Compound; Symmetry; Case; Method; Remark; Result
Nb₂CSSe; P3m1; N-for-C substitution (N_C), 1 in 7; r²SCAN+D3(BJ); -; "cell length a 3.295 Å; unit cell dimension c 8.785 Å; ⟨d_NN⟩ (dopant site, 6-fold coordination) 2.255 Å; ΔV/V (per-atom volumes) 0.022 %"
ZrCrB; P4/nmm; -; LDA; -; ΔH_f -0.49 eV/atom
WO3; P212121; Mo substituting for W, 1 in 8; PBEsol; -; substitution energy E_sub 0.98 eV
La₂IrPd; Fm3̄m; -; r²SCAN-L; doubtful: it includes the strain energy of another functional's geometry; ΔH_f -0.78 eV/atom
Cd5ZnS4Se2; Pmm2; -; HSE06; -; ΔH_f -0.76 eV/atom
CdZnIn4O8; C2/m; neutral Li interstitial, 28-atom cell, from the pure elements; r²SCAN; -; defect formation energy -0.84 eV
Cd3Zn5S5Se3; Cm; neutral Cd-on-Zn antisite (site 3 of 5), 32-atom cell, from the pure elements; HSE06; doubtful: it includes the strain energy of another functional's geometry; defect formation energy 0.44 eV
SrCaMgAsSb; Cmc2₁; -; HLE16; -; hole effective mass (harmonic mean over directions) 0.730 mₑ
NaSrPb₃B₃N₆; R3̄m; -; HSE06; -; theoretical E_gap 0.76 eV
ordered CdS₀.₂Se₀.₈; Cm; Al-for-Cd substitution (Al_Cd) (site 1 of 5), 1 in 15; HSE06; -; "theoretical largest gap near E_F 1.501 eV; theoretical ε(lowest unoccupied) − ε(highest occupied) 0.000 eV"
TiNbC2; P4/mmm; neutral Ti-on-Nb antisite, 32-atom cell, from the pure elements; r²SCAN; -; defect formation energy -0.63 eV
MoAl₁₂; Im3̄; -; r²SCAN; doubtful; density of states N(E) averaged over approximately E_F ± 0.4 eV 0.298 states/eV per atom